DFT results

With PBEsol on r2SCAN geometries, we obtain for amorphous La2Si2O7 with one added Ca atom (Fermi level at mid-gap) (remark: not checked against measurements; a learned potential made the glass) a minimum-energy charge state q of 2 e. Calculations on an ordered monolayer of the carboxylic acid C5H10O2 (R-COOH → RCOO* + ½ H2, R = butyl) on bare WC(0001), ending in W with r2SCAN+rVV10 on rev-vdW-DF2 geometries (remark: not checked against measurements; a small difference, which magnifies errors; at one density or more, a carboxylate has bent over, and binds through its carbon too) yield a grafting energy per additional molecule between grafting densities of 3.90 and 4.55 nm⁻² (negative = favourable) of -2.4 eV and a grafting energy per additional molecule between grafting densities of 4.55 and 5.47 nm⁻² (negative = favourable) of -2.9 eV. Calculations on a Si atom (bonded to H and 3 C) of intact adsorbed SiHMe3 on distorted form of the adsorbate-free c-TaN(100) surface (coverage 0.65 per nm²) with r2SCAN ΔSCF on r2SCAN+rVV10 geometries (remark: not checked against measurements; the thin slab distorts; the surface is metastable, as it has a lower form; the slab is probably too thin, so it may be 0.4 eV off; at best metastable, as a reacted form is lower) yield an initial-state part of the Si 2p3/2 shift (relative to Si bonded to H and 3 C in gaseous SiHMe3, after adding the adsorbate-free surface's work function) of 1.41 eV. Calculations on B_Si-Zr_Si in quartz (SiO2) in P3_221, No. 154 (in its lowest form at each charge) with HSE06 (remark: the supercell may bias an open shell's anisotropy; not checked against measurements) yield a minimum principal component of the elastic dipole tensor for q = 0 (positive = expansive) of -4.4 eV, an intermediate eigenvalue of the elastic dipole tensor in charge state 0 (positive for lattice expansion) of 2.7 eV and a largest principal value of the elastic dipole tensor in charge state 0 (positive for lattice expansion) of 6.4 eV. With HSE06-D3(BJ)//r2SCAN+rVV10, we obtain for the reaction O-H* + O-Al(iBu)2* → (O)2Al(iBu)* + isobutane (later ligand exchange; following O-H* + Al(iBu)3 → O-Al(iBu)2* + isobutane; the grafted Al is bonded to one O and one OH of the surface) on hydroxylated α-Al2O3(0001) (15.3 bridging OH nm⁻²) (1.37 nm² cell) a calculated pre-reaction bandgap of the thin slab with surface states included of 4.54 eV, a highest occupied level of the slab relative to the vacuum level before the reaction of -5.69 eV, an E_LUMO of the slab vs. vacuum (before the step) of -1.15 eV, a calculated electronic gap of the thin slab model with its surface states in the TS structure of 5.18 eV, a calculated thin-slab band gap including surface states after the reaction and removal of any gaseous product of 4.79 eV and a highest occupied level of the slab relative to the vacuum level after the reaction and removal of any gaseous product of -5.66 eV. Calculations on the reaction N2H4(g) → NH2* + NH2* (dissociative adsorption; NH2 goes to the N atom and NH2 to the In atom) at two bonded surface atoms (bare In and bare N) on clean InN(11-20) (1.40 nm² cell) with r2SCAN+rVV10 (remark: this method missed its lab check on barriers; a higher saddle may lie on the way) yield an activation energy with respect to the adsorbed reactant of 3.43 eV, a transition state energy with respect to the isolated reactants of 1.37 eV and an activation energy of the reverse reaction of 3.06 eV. With RPBE//rev-vdW-DF2, we obtain for TaF5 on Si-terminated TaSi2(10-12) with 17.7 Ta atoms per nm² preadsorbed (1.53 nm² cell) (remark: the same calculation in rev-vdW-DF2 missed its lab check on clean surfaces; an adsorbed state may be short-lived; the layer has a lower arrangement that the search missed) an adsorption energy E_ads (negative = bound) of -3.52 eV and a ΔE_ads relative to the clean surface (positive = weaker adsorption) of -3.58 eV. Calculations on an N atom (bonded to 2 C and Si, and to Zr of the surface) of intact adsorbed SiH2(NEt2)2 on bare m-ZrO2(-111) surface (coverage 0.75 per nm²) with r2SCAN on r2SCAN+rVV10 geometries yield a ground-state QTAIM charge of N of -1.48 e, a Bader charge on N in the core-hole state, including the charge of the hole of -1.31 e and a number of electrons gained by the adsorbate on core-hole formation from Bader analysis, which overestimates the charge transfer of 0.21. With GGA-PBEsol, we obtain for the band of the Ge-H stretch of GeH bonded to three Si (one mode per cell) at the reacting site after the step H2O(g) → OH* + H* (at the two atoms of one dimer (bare Si and bare Ge)) on Si(001)-(2×1) slab with the remaining surface sites passivated by hydrogen (2.4 nm² cell) (remark: the product may have lower forms) a harmonic frequency ω of 2018 cm^-1. With r2SCAN+rVV10, we obtain for the Si_Se defect in rock salt PbSe in Fm-3m, No. 225 (remark: this charge state isn't settled) a d_NN(Si–Se) at q = +4 of 2.40 Å, a displacement of Si from the lattice site in charge state +4 of 2.53 Å, a d_NN(Si–Pb) at q = -2 of 2.83 Å and a displacement of Si from the lattice site in charge state -2 of 0.00 Å. Calculations on an F atom (bonded to Mo; accepting an H bond from N, accepting an H bond from O; one of 4 alike) of intact adsorbed MoF6 on amine-functionalized monoclinic HfO2(001) bearing 3.8 bridging NH2 and 3.8 bridging OH groups per square nanometer (coverage 0.95 per nm²) with HSE06 ΔSCF on r2SCAN+rVV10 geometries (remark: its lab check passed, but had no case like this; the surface is metastable, as it has a lower form; at best metastable, as a reacted form is lower) yield a F 1s core-level binding energy (CLBE, from the surface's pre-adsorption vacuum level, aligned to one measured peak) of 689.60 eV. Calculations on O2* → 2 O* on P-precovered Rh(111) (6.0 P/nm²) (1.01 nm² cell) with rev-vdW-DF2 (remark: this method missed its lab check on clean surfaces' barriers; no saddle, as the path falls straight to the products; a reactant or product has no intact minimum) yield a maximum energy along the proposed path relative to the separately adsorbed products of 3.70 eV and a highest energy on the proposed pathway, relative to the vapor-phase reactant of -1.17 eV. Calculations on the (101) surface of IrO2 in P42/mnm (rutile-type structure, 15.5 Å slab, relaxed in the 1×1 cell, cut between atomic planes 0.99 Å apart, with O outermost on both sides, for the outermost O atom) with r²SCAN yield an atomic displacement along the outward surface normal from the bulk-truncated position of -0.06 Å, a lateral displacement relative to the bulk-terminated position of 0.04 Å, a partial charge from Bader analysis of -0.83 e and a shortest O-Ir interatomic distance of 1.876 Å. With r2SCAN ΔSCF on r2SCAN+rVV10 geometries, we obtain for an F atom (bonded to S, and to Ni of the surface) of intact adsorbed SF4 on bare, unpassivated NiSi(010) (space group No. 62, Pnma setting, b shortest) (coverage 0.89 per nm²) (remark: not checked against measurements; the thin slab distorts; the surface is metastable, as it has a lower form; at best metastable, as a reacted form is lower) a F 1s XPS chemical shift from F in the 1.66 Å F–S bond of gas-phase SF4 (work function of the adsorbate-free surface added) of -4.18 eV, an initial-state part of the F 1s shift (relative to F bonded to S in gaseous SF4, 1.66 Å from its heavy neighbour, after adding the adsorbate-free surface's work function) of -0.70 eV and a final-state (screening) part of the F 1s shift (relative to F bonded to S in gaseous SF4, 1.66 Å from its heavy neighbour, after adding the adsorbate-free surface's work function) of -3.48 eV. Calculations on vacancy-mediated migration of lanthanum in niobium silicide NbSi2 in P6_222, No. 180 (on Si's site, paired with a vacancy of Si) with PBEsol on r2SCAN geometries (remark: the same calculation in r2SCAN missed its lab check) yield an activation energy for diffusion with a frozen-in vacancy concentration of -0.20 eV. Calculations on the solute element Co at the (111)-oriented free surface of Pt in Fm-3m, No. 225 (unreconstructed, with the B step (close-packed, with a triangular microfacet), on the vicinal (332) surface with terraces 12.8 Å wide, one Co per 8.3 Å of step, with Co in place of a top-layer Pt atom in the terrace's middle) with RPBE on rescaled PBEsol geometries yield a μ(Co) of 2.2 μB. With r²SCAN, we obtain for an O atom (bonded to 4 In; 3.03 Å from the defect) at interstitial H (charge -1; as a hydroxyl; nearest metals Ga at 2.4 Å, In at 2.5 Å, In at 2.6 Å, In at 2.6 Å and In at 2.9 Å) in amorphous indium-gallium oxide (2:1 In:Ga) (remark: such values missed their lab check; a learned potential made the glass; it may ionize in a larger cell; metals trap two of the electrons, and in HSE06 such forms are almost never as stable as charge +1) an electric quadrupole coupling constant C_Q of the O-17 nucleus of 1.78 MHz and a quadrupolar asymmetry parameter η_Q of 0.67. With HSE06, we obtain for Li_Mg-N_O in periclase (MgO) (charge +1, spin 1/2, about C1 symmetry, nucleus: O with 1 N at 1.44 Å, 1 Li at 1.92 Å and 3 Mg at 1.99 to 2.28 Å, 1.44 Å from the atom with the most spin) (remark: this charge is never the stable one) a l = 1 component of the spin population in the atom's PAW sphere of 0.109 electrons. Calculations on a Ga atom (bonded to 4 O at 1.81 to 1.90 Å) (the highest in coupling of 3 such) in amorphous Ga-Zn oxide (Ga:Zn = 1:1) (defect-free, quenched sample 3) with HSE06 on r2SCAN geometries (remark: such values missed their lab check; a learned potential made the glass) yield a C_Q(⁷¹Ga) of 23.9 MHz. With PBEsol on r2SCAN geometries, we obtain for amorphous GeS2 with one added Li atom (charge 0, mean over cells) (remark: not checked against measurements; a learned potential made the glass; charge or spin leaves the guest in some cells; the guest binds to a flaw of the glass in some cells; the glass settles at the lowest site, which raises the barrier) a ΔE‡ for 10 Å migration from the lowest-energy site of 0.58 eV. Calculations on zinc atoms randomly occupying aluminum lattice sites in intermetallic Al3Sc in Pm-3m, No. 221 (5.8 per 100 lattice sites, or 8% of the Al sites) with GGA-PBEsol yield a D_calc of 3.33 g/cm³ and a relative volume difference from the pristine crystal with the same number of sites (uncertain by 0.5 percentage points or more) of -0.7 %. With r²SCAN, we obtain for dissolved La in Zr in P63/mmc (remark: this method missed its lab check on differences between solutes) an activation energy for vacancy-mediated diffusion at equilibrium, referenced to the most stable site of 2.74 eV. Calculations on BCl3/GaN(10-10) with Ga–F capping on every top Ga and N–H capping on every top N (coverage 1.01 per nm², intact) with HSE06-D3//r2SCAN+rVV10 (remark: not checked against measurements; at best metastable, as a reacted form is lower in r2SCAN+rVV10) yield an adsorption energy (negative if bound) of -0.53 eV. With r²SCAN, we obtain for an O atom (bonded to 3 In; 3.34 Å from the defect) at interstitial H (charge -1; as H on metal; nearest metals Zn at 1.7 Å, In at 1.9 Å, In at 3.1 Å, Zn at 3.2 Å and In at 3.2 Å) in non-crystalline In–Ga–Zn oxide with [In]:[Ga]:[Zn] = 4:1:1 (remark: not checked against measurements; a learned potential made the glass; usually not the lowest form at this charge; without the cell's charged background, about 0.2 eV higher per unit of positive charge; with the core hole its sign may differ) an O 1s binding energy shift in the initial-state approximation, relative to the O mean in the pristine film of -0.05 eV and a defect-induced initial-state shift in the O 1s binding energy of the same atom of 0.03 eV.